DFT results

V13O14 (space group No. 2) was studied in DFT (r2SCAN), where its heat of formation equals -2.3 eV atom⁻¹.
Within DFT (r2SCAN), a neutral cobalt-site vacancy (VCo) in Co2Al9 (space group No. 14) is found to have a net magnetic moment of the vacancy supercell relative to the pristine supercell of 0.00 μ_B.
The (001) surface of BaCu2TiS4 (space group P2221) was studied in r2SCAN+rVV10, where its ionization potential (semilocal DFT) equals 2.70 eV and its E_vac − E_CBM (semilocal DFT) equals 1.22 eV.
Within DFT (r2SCAN), Ti3BO (space group Pmn21) is found to have an average volume per atom of 12 Å³ per atom.
Within DFT (r2SCAN), K3CaHP2O8 (space group No. 12) is found to have a net magnetization of 0.0 Bohr magnetons per atom.
A (105)-oriented surface of SmTc2Si2 (space group No. 139) was studied in DFT (r2SCAN), where its surface energy γ equals 1.8 J/m^2.
Within DFT (r2SCAN), the (211) surface of Mo5Ge3 (space group I4/mcm) is found to have a surface energy γ of 1.9 J/m^2.
Li4O(OH)2 (space group No. 139) was studied in optB86b-vdW, where its density equals 1.69 g/cc and its energy relative to competing phases equals 14 meV per atom.
Within DFT (r2SCAN), Lu2ZnSe4 (space group No. 227) is found to have a bulk modulus B of 64 GPa.
Within DFT (r2SCAN), a (0001)-oriented surface of CaNi7Al8 (space group No. 160) (no spin) is found to have a surface energy γ of 0.9 J/m^2.
KNa2BiO4 (space group No. 13) was studied in hybrid DFT (HSE06), where its theoretical VBM–CBM gap equals 2.6 eV.
Within DFT (r2SCAN), Ca7AgAl17Se32 (space group No. 1) is found to have a density of 3.82 g/cc, an energy relative to competing phases of 42 meV per atom and an atomisation energy per atom of 4.08 eV atom⁻¹.